Computed values

rev-vdW-DF2 gives the band of the O-H stretch of hydrogen-bonded OH bonded to three Al (one mode per cell) at the reacting site after the step O-SiMe3* + AlMe3 → O-AlMe2* + SiMe4 (earlier: SiMe3(NMe2) binds at O-H and loses NMe2 as HNMe2) on hydroxylated α-Al2O3(0001), with 15.3 bridging OH per nm² (1.4 nm² cell) (remark: the product may have lower forms) an avg. bond length (stretching bonds) of 1.007 angstrom.